DFT results

At the B2GP-PLYP-D3(BJ)//ωB97X-D3(BJ) level, the gas-phase ion-pair formation e⁻ + AsHBr2 → AsHBr⁺ + Br⁻ + e⁻ (remark: not checked against measurements) shows a thermochemical threshold energy at 0 K of 8.04 eV. According to ωB97M-V//ωB97X-D3(BJ), the gas-phase dissociative ionization e⁻ + Hf(MeCp)Me(OMe) → Hf(MeCp)(OMe) + CH3⁺ + 2 e⁻ (remark: not checked against measurements; spin-contaminated) has a thermochemical threshold energy at 0 K of 12.78 eV. At the r²SCAN-D4//ωB97X-D3(BJ) level, the gas-phase ion-pair formation e⁻ + Mn(MeCp)(CO) → Mn(CO)⁺ + MeCp⁻ + e⁻ (remark: not checked against measurements) shows a thermochemical threshold energy at 0 K of 8.74 eV. At the r²SCAN-D4//ωB97X-D3(BJ) level, the gas-phase dissociative electron attachment e⁻ + Rh(NH3) → Rh⁻ + NH3 (remark: not checked against measurements; an atom's spin-orbit lowering may be too small) shows a thermochemical threshold energy at 0 K of -0.23 eV.